NaAg$_{2}$ (#227), neutral vacant Na site (VNa), 24-atom supercell, Ag-rich conditions by GGA-PBE -> defect formation enthalpy ΔH$_{f}$ 0.8 eV
ZrMoS$_{4}$ (#187), neutral antisite Zr on the Mo sublattice (ZrMo), 24-atom cell, chemical potentials of the pure elements by rev-vdW-DF2 -> defect formation enthalpy ΔH$_{f}$ -1.3 eV
TaMoC$_{2}$ (#187), neutral antisite Ta on the Mo sublattice (TaMo), 36-atom cell, chemical potentials of the pure elements by PET-OMAD-S (machine-learned potential) -> defect formation enthalpy ΔH$_{f}$ 0.0 eV
Mo$_{2}$CrN$_{3}$ (#187), neutral N self-interstitial (N$_\text{i}$), 24-atom cell, chemical potentials of the pure elements by GGA-PBEsol (remark: doubtful) -> defect formation enthalpy ΔH$_{f}$ 3.8 eV
fluorite-type cobalt disilicide, neutral vacant Si site (VSi), 24-atom supercell, Co-rich conditions by TPSS (remark: doubtful: it includes the strain energy of another functional's geometry) -> defect formation enthalpy ΔH$_{f}$ 2.0 eV
antimony telluride (#166), neutral antisite Sb on the Te sublattice (SbTe) (3-fold site), 35-atom supercell, Te-rich conditions by PBE+D3(BJ) -> defect formation enthalpy ΔH$_{f}$ 0.9 eV
VTaNbC$_{3}$ (#156), neutral antisite vanadium on the Nb sublattice, 24-atom cell, chemical potentials of the pure elements by WC (remark: doubtful: it includes the strain energy of another functional's geometry) -> defect formation enthalpy ΔH$_{f}$ 0.5 eV
CoTe2 (Pnnm), neutral Te vacancy, 24-atom cell, Te-rich by PET-OMat-S (machine-learned potential) -> defect formation enthalpy ΔH$_{f}$ 1.2 eV
ordered Mg$_{0.5}$Zn$_{0.5}$O (#160), neutral vacant O site (VO) (next to 3 Mg and 1 Zn), 28-atom cell, chemical potentials of the pure elements by r²SCAN -> defect formation enthalpy ΔH$_{f}$ 5.8 eV
ordered GeS$_{0.5}$Te$_{0.5}$ (#8), neutral vacant Ge site (VGe) (site 1 of 2), 36-atom cell, chemical potentials of the pure elements by DFT-LDA -> defect formation enthalpy ΔH$_{f}$ 0.8 eV
PtNiTe2 (R3m), neutral Ni-on-Pt antisite, under +1.5% of biaxial strain in the (0001) plane, 28-atom cell, from the pure elements by MACE-MPA-0 (machine-learned potential) (remark: doubtful: it includes the strain energy of another functional's geometry) -> defect formation enthalpy ΔH$_{f}$ 0.4 eV
SiGe (P1), neutral Ge vacancy (site 1 of 4), 32-atom cell, Ge-rich by MACE-MPA-0 (machine-learned potential) -> defect formation enthalpy ΔH$_{f}$ 2.4 eV
ordered Ga$_{0.4}$Al$_{0.6}$P (#44), neutral antisite Ga on the Al sublattice (GaAl) (site 2 of 2), 30-atom cell, chemical potentials of the pure elements by GGA-PBE (remark: doubtful: it includes the strain energy of another functional's geometry) -> defect formation enthalpy ΔH$_{f}$ 0.4 eV
AgCu3O2 (R-3m), neutral H interstitial, 24-atom cell, from the pure elements by MACE-MPA-0 (machine-learned potential) -> defect formation enthalpy ΔH$_{f}$ 0.4 eV
SnSi3 (R-3m), neutral Si vacancy (next to 4 Si), 32-atom cell, Sn-rich by r²SCAN -> defect formation enthalpy ΔH$_{f}$ 3.5 eV
CaSeO4 (P6222), neutral O interstitial, 36-atom cell, from the pure elements by MACE-MPA-0 (machine-learned potential) -> defect formation enthalpy ΔH$_{f}$ 1.6 eV